With r²SCAN+U+rVV10, we obtain for the chromium vanadium chloride CrV2Cl6 (space group Pc) an energy of formation of -1.47 eV per atom.

Calculations on RbAgB2Se4 (space group P2/m) with r²SCAN+rVV10 yield a theoretical least direct gap of 1.99 eV.